Task: estimate the scalar-relativistic r2SCAN result for an isolated pair of neutral Al and Rb atoms (lowest electronic state found).
Answer: relative energy E_rel of the second-lowest vs. the lowest electronic configuration found at 0.7 Å 0.58 eV, relative energy E_rel of the second-lowest vs. the lowest electronic configuration found at 0.8 Å 0.30 eV, relative energy E_rel of the second-lowest vs. the lowest electronic configuration found at 0.9 Å 0.09 eV, relative energy E_rel of the second-lowest vs. the lowest electronic configuration found at 1 Å 0.18 eV, relative energy E_rel of the second-lowest vs. the lowest electronic configuration found at 1.1 Å 0.86 eV and relative energy E_rel of the second-lowest vs. the lowest electronic configuration found at 2.4 Å 0.70 eV

Q: What does scalar-relativistic r2SCAN give for an isolated pair of neutral Y and Hf atoms (lowest electronic state found)?
A: The relative energy E_rel of the second-lowest vs. the lowest electronic configuration found at 0.9 Å is 0.61 eV, the relative energy E_rel of the second-lowest vs. the lowest electronic configuration found at 1 Å is 0.24 eV, the relative energy E_rel of the second-lowest vs. the lowest electronic configuration found at 1.1 Å is 0.50 eV, the relative energy E_rel of the second-lowest vs. the lowest electronic configuration found at 1.2 Å is 0.53 eV, the relative energy E_rel of the second-lowest vs. the lowest electronic configuration found at 1.3 Å is 0.57 eV and the relative energy E_rel of the second-lowest vs. the lowest electronic configuration found at 1.4 Å is 0.07 eV.

Task: estimate the scalar-relativistic r2SCAN result for a pair of neutral Ti and Lu atoms in vacuum (lowest electronic state found).
Answer: relative energy E_rel of the second-lowest vs. the lowest electronic configuration found at 1.6 Å 0.11 eV, relative energy E_rel of the second-lowest vs. the lowest electronic configuration found at 1.8 Å 0.04 eV, relative energy E_rel of the second-lowest vs. the lowest electronic configuration found at 2 Å 0.05 eV and relative energy E_rel of the second-lowest vs. the lowest electronic configuration found at 2.2 Å 0.32 eV

Task: estimate the scalar-relativistic r2SCAN result for an isolated pair of neutral Sb and W atoms (lowest electronic state found).
Answer: relative energy E_rel of the second-lowest vs. the lowest electronic configuration found at 1.8 Å 0.37 eV and relative energy E_rel of the second-lowest vs. the lowest electronic configuration found at 2 Å 0.94 eV

Q: What does scalar-relativistic r2SCAN give for a pair of neutral La and Pt atoms in vacuum (lowest electronic state found)?
A: The relative energy E_rel of the second-lowest vs. the lowest electronic configuration found at 0.4 Å is 0.62 eV, the relative energy E_rel of the second-lowest vs. the lowest electronic configuration found at 0.45 Å is 0.19 eV, the relative energy E_rel of the second-lowest vs. the lowest electronic configuration found at 0.6 Å is 0.41 eV, the relative energy E_rel of the second-lowest vs. the lowest electronic configuration found at 0.8 Å is 0.01 eV, the relative energy E_rel of the second-lowest vs. the lowest electronic configuration found at 0.9 Å is 0.37 eV and the relative energy E_rel of the second-lowest vs. the lowest electronic configuration found at 1 Å is 0.13 eV.

Q: What does scalar-relativistic r2SCAN give for a pair of neutral He and Co atoms in vacuum (lowest electronic state found)?
A: The relative energy E_rel of the second-lowest vs. the lowest electronic configuration found at 1.2 Å is 0.40 eV, the relative energy E_rel of the second-lowest vs. the lowest electronic configuration found at 1.3 Å is 0.14 eV, the relative energy E_rel of the second-lowest vs. the lowest electronic configuration found at 1.4 Å is 0.03 eV, the relative energy E_rel of the second-lowest vs. the lowest electronic configuration found at 1.5 Å is 0.12 eV, the relative energy E_rel of the second-lowest vs. the lowest electronic configuration found at 1.6 Å is 0.08 eV and the relative energy E_rel of the second-lowest vs. the lowest electronic configuration found at 1.8 Å is 0.02 eV.

Task: estimate the scalar-relativistic r2SCAN result for a pair of neutral Li and C atoms in vacuum (lowest electronic state found).
Answer: relative energy E_rel of the second-lowest vs. the lowest electronic configuration found at 1.1 Å 0.55 eV and relative energy E_rel of the second-lowest vs. the lowest electronic configuration found at 1.2 Å 0.47 eV